Task: estimate the rev-vdW-DF2 result for the conversion of surface-bound RuCl4 and BH2 into surface-bound RuCl3 and BH2Cl on Ru(0001) (remark: further bonds break past the saddle).
Answer: r(Ru···Cl) of the scissile bond in the transition structure 2.54 Å, Cl···B distance in the TS geometry (bond making) 2.30 Å, magnitude of the imaginary vibrational wavenumber at the saddle point, slab kept rigid 92 cm-1, net Bader charge of the adsorbate at the transition state -1.37 e and ΔZPE‡ (forward) -0.02 eV

Q: What does r2SCAN+rVV10 give for a free-standing (001) film of 6 cation layers cut from α-PbO2-type (Pbcn) GeO2 (indexed on a 4.3 × 5.3 × 4.8 Å cell, bare) (remark: not checked against measurements)?
A: The ⟨q_Bader⟩ of cations in cation layer 1 (surface layer = 1, average of both faces) is 2.44 e, the ⟨q_Bader⟩ of cations in cation layer 2 (surface layer = 1, average of both faces) is 2.58 e and the ⟨q_Bader⟩ of cations in cation layer 3 (surface layer = 1, average of both faces) is 2.59 e.

Q: What does B2GP-PLYP-D3(BJ)//ωB97X-D3(BJ) give for gaseous VO2F (name: fluorodioxovanadium) (remark: not checked against measurements; the double hybrid and the other functionals disagree; spin-contaminated)?
A: The vertical ionization potential is 12.92 eV and the adiabatic IP is 12.49 eV.

Q: What does r2SCAN+rVV10 give for wurtzite GaN with Ca on 8.33% of the cation sites and Si on 8.33% of the cation sites (stress-free, one quasi-random Ga40Ca4Si4N48 cell)?
A: The mass per unit volume is 5.587 g/cm3, the effective frequency of polar phonons polarized perpendicular to c is 534 cm-1 and the c-axis effective polar phonon wavenumber is 517 cm-1.

Q: What does harmonic transition-state theory on r2SCAN+rVV10//rev-vdW-DF2 give for the reaction SiClN(CH3)2* → SiN(CH3)2* + Cl* on Ni/Si-terminated NiSi(111) (remark: the same calculation in rev-vdW-DF2 missed its lab check on barriers; the surface itself rearranges)?
A: The 200 °C forward rate constant, log10(k/s⁻¹) is 6.2, the 300 °C forward rate constant, log10(k/s⁻¹) is 7.4 and the 400 °C forward rate constant, log10(k/s⁻¹) is 8.2.

Q: What does DFT-r2SCAN give for a Zn atom (bonded to 4 O; 3.82 Å from the defect) at interstitial H (charge -1; as H on metal; nearest metals Zn at 1.7 Å, In at 1.9 Å, Zn at 2.6 Å, Zn at 2.8 Å and Zn at 3.2 Å) in amorphous In-Zn oxide (In:Zn = 1:3) (remark: such values missed their lab check; a learned potential made the glass; usually not the lowest form at this charge)?
A: The ⁶⁷Zn quadrupole coupling C_Q (eQV_zz/h) is 33.0 MHz and the EFG asymmetry parameter η is 0.27.

Task: estimate the transition-state theory on rev-vdW-DF2//r2SCAN+rVV10 result for the reaction SnCl4 → SnCl3* + Cl* (opening one of the surface's Si-O bonds) on dehydrated amorphous SiO2 with 1.4 free OH groups per nm² and strained, exposed Si atoms (supercell area 1.45 nm², p_gas = 10 Pa) (remark: this method missed its lab check on sticking probabilities; an unconfirmed saddle; one patch of a glass that a learned potential made; the slab has a lower form; with estimated vibrations).
Answer: Arrhenius Ea of the reaction from the adsorbed state at 250 °C 0.65 eV, log10 k_fwd (k_fwd in s⁻¹, adsorbed reactant) at 250 °C 6.9, base-10 logarithm of the reverse rate coefficient in s⁻¹ at 250 °C -7.3 and decadic logarithm of the reaction probability per incident molecule at 250 °C -4.4

Task: estimate the DFT (LDA) result for rutile TiO2 with 1 La for Ti and 1 F for O in 16 formula units (lowest arrangement found, stress-free, space group Cm, the ideal rutile cell's axes a ≤ b) (remark: not checked against measurements; the rutile cell is partly reconstructed; the rutile cell can't hold a distortion that may lower it; undoped rutile TiO2 comes out much too soft; includes local shifts around the defects).
Answer: mean Ti polar displacement along the a axis 0.039 Å, avg. Ti polar shift ∥ b 0.012 Å and average Ti polar off-centering along c 0.000 Å

Q: What does r2SCAN+rVV10 give for the band of the Si-N stretch of NH2 bonded to Si (mixed with the motion of the slab's own bonds; 2 modes per cell) at the reacting site before the step N-H* + SiMe2(NMe2)2 → N-SiMe(NMe2)2* + CH4 on β-Si3N4(0001) with 6.0 NH2 and 6.0 NH per nm² (1.5 nm² cell)?
A: The average length of the stretching bonds is 1.728 Å, the interatomic force constant along the bond axis, from the Cartesian Hessian is 20.2 eV/Å² and the band composition (share of the assigned motion) is 69 %.

Q: What does HSE06 on r2SCAN geometries give for an O atom (bonded to 3 In; 3.19 Å from the defect) at an O vacancy (charge +2; the missing O was bonded to 4 In; nearest metals In at 2.3 Å, In at 2.5 Å, In at 2.6 Å, In at 2.7 Å and Zn at 3.2 Å) in In-Zn-O in the amorphous phase (In:Zn at. ratio 5:1) (remark: such values missed their lab check; a learned potential made the glass)?
A: The ¹⁷O quadrupolar coupling constant C_Q is 6.51 MHz.

Task: estimate the r2SCAN+rVV10 result for a surface Ti atom (bonded to 5 N, and to N of the adsorbate; 0.1 Å below the adsorbate-free surface's top heavy atom; one of 2 alike) beside intact adsorbed N2H4 on bare TiN(100) (coverage 0.86 per nm²).
Answer: Ti-N bond length (min) 2.05 Å, maximum Ti–N bond length 2.14 Å and Ti(surface)-N(adsorbate) bond distance 2.43 Å

Q: What does ωB97X-D3(BJ) give for gaseous IrOF4⁻ (triplet, anion of: tetrafluorooxoiridium)?
A: The Hirshfeld charge q(Ir) is 0.57 e, the Hirshfeld charge q(O) is -0.24 e, the q_Hirshfeld per F atom is -0.33 e, the Hirshfeld ρs(Ir) is 1.07, the Hirshfeld ρs(O) is 0.75 and the Hirshfeld atomic spin population of each F is 0.04.

Q: What does RPBE on r2SCAN+rVV10 geometries give for one In atom on a suspended graphene membrane with two adjacent carbon atoms missing (remark: the same calculation in r2SCAN+rVV10 missed its lab check)?
A: The binding energy at the global-minimum site with respect to the free atom, positive if bound is 0.71 eV, the saddle-point energy for permeation relative to the free atom is -0.18 eV, the energy of the lowest-energy site referenced to the adatom on the pristine sheet is -0.35 eV and the saddle-point energy for permeation through the sheet, relative to an adatom on the pristine sheet is 0.19 eV.

Q: What does rev-vdW-DF2 give for adsorbed OH on Si-terminated Mo3Si(110)?
A: The shortest O-Si distance (adsorbate O, surface Si) is 1.68 Å and the oxygen–hydrogen bond length in the adsorbate is 0.97 Å.

Q: What does r2SCAN on HSE06 geometries give for a vacancy of Ge next to a vacancy of Si in zinc-blende SiGe (space group F-43m) (an ordered alloy, charge -3, spin 1/2, about C1 symmetry, nucleus: Si with 4 Ge at 2.41 to 2.45 Å, 5.69 Å from the atom with the most spin) (remark: sensitive to the k-mesh)?
A: The Voronoi atomic spin population ρ is 0.046 electrons.

Q: What does ωB97X-D3(BJ) give for the gas-phase reaction Al(CH3)3 + SiCl(OSiH3)3 → Al(CH3)2Cl + Si(CH3)(OSiH3)3 (second reactant: a molecular model of a chloride; surface modeled: silica)?
A: The Al–C bond distance (reacting bond, first reactant) is 1.96 Å, the Mayer bond order of the first reactant's reacting aluminum–carbon bond is 1.05, the net charge on the Al atom in reactant 1 by Hirshfeld partitioning is 0.59 e, the Si–Cl bond length (reacting bond, second reactant) is 2.06 Å, the second-reactant Mayer bond order for the Si–Cl bond that undergoes reaction is 1.12 and the reaction-site Si charge in the second reactant from Hirshfeld population analysis is 0.57 e.

Task: estimate the DFT-r2SCAN result for a Si–Al defect pair (Si_Ga–Al_Ga) in β-Ga2O3 (space group C2/m, monoclinic) (charge state +1, at two Ga sites coordinated by 6 O at 1.94–2.07 Å and 4 O at 1.84–1.87 Å, respectively).
Answer: mean net Bader charge of 2 gallium atoms located 3.4 Å from the center of the defect (algebraically lower of 2 site types there) 1.92 e, mean Bader charge on the 2 Ga atoms in the higher-valued of 2 groups at 3.4 Å from the defect centre 1.99 e, net Bader charge of one oxygen atom located 3.5 Å from the center of the defect, for the lower-valued of 2 kinds of site there -1.38 e, net Bader charge of one oxygen atom located 3.5 Å from the center of the defect, for the higher-valued of 2 kinds of site there -1.29 e and Ga Bader charge averaged over 2 atoms located 4.8 Å from the center of the defect 2.00 e

Task: estimate the DFT-r2SCAN result for a freestanding (111) thin film (t = 1.86 nm) of Cu (space group Fm-3m, cubic) (9 monolayers) (remark: this method missed its lab check on elements' work functions).
Answer: electron work function 4.85 eV

Task: estimate the PBEsol + Boltzmann transport with a constant mean free path result for MoAl5 (space group P6322) (r2SCAN structure) (remark: the same calculation in r2SCAN missed its lab check; a component's sign depends on the scattering that is assumed).
Answer: 295 K ordinary Hall coeff. (low field, B along a, − for electrons, + for holes) -4.94 ×10⁻¹⁰ m³/C, 295 K low-field ordinary Hall coefficient (B along c, electrons negative, holes positive) 0.246 ×10⁻¹⁰ m³/C and directionally averaged low-field Hall coefficient R0 at T = 295 K -3.21 ×10⁻¹⁰ m³/C

Task: estimate the PBE0-D3(BJ)/SMD//B3LYP-D4 result for the aqueous reaction H3PO4 + Ti(NH2)3(NHTi(NH2)3) → Ti(NH2)4 + Ti(NH2)3(OP(O)(OH)2) (1 M undissociated species in pure water, implicit solvent only) (remark: checked against only a few measurements).
Answer: ΔG_rxn at 25 °C -115.8 kJ mol⁻¹

Q: What does ωB97X-D3(BJ) give for gaseous RhF2(NH2) (name: amidodifluororhodium) (remark: a ground state's spin is unsure)?
A: The Hirshfeld charge q(Rh) is 0.61 e, the q_Hirshfeld per F atom is -0.35 e, the Hirshfeld charge of the amido ligand is 0.09 e, the Hirshfeld ρs(Rh) is 1.31, the Hirshfeld atomic spin population of each F is 0.10 and the Hirshfeld spin density on the amido ligand is 0.50.

Task: estimate the r2SCAN+rVV10//rev-vdW-DF2 result for the (110) facet of NiAl, Al/Ni-terminated, with adsorbed CH3CH(CH2)CH3 (A = 0.94 nm²) (remark: not checked against measurements; the surface itself rearranges; at best metastable in rev-vdW-DF2; a forced packing, past saturation).
Answer: ΔEf per adsorbate at 7.5 nm^-2 vs. CH4(g) and H2(g), mean 4.87 eV

Task: estimate the PBE0-D3(BJ)//ωB97X-D3(BJ) result for the gas-phase dissociative ionization e⁻ + GeMe3Br → GeMe2Br⁺ + CH3 + 2 e⁻ (remark: not checked against measurements).
Answer: thermochemical threshold Eth(0 K) 10.14 eV

Q: What does PBE0-D3(BJ) on r2SCAN+rVV10 geometries give for one triplet O2 molecule in amorphous silicon nitride with 20 at.% incorporated H (SiN:H, simulated as Si44N62H26) (most stable location in one simulation box, center-to-nearest-atom distance in undisturbed glass: 2.13 Å, shortest contact: O···H 2.15 Å) (remark: not checked against measurements; the glass is a bond-switching model; the search can miss sites where the gas takes an electron or reacts)?
A: The solution energy (relative to the free gas, negative if bound) is 0.26 eV.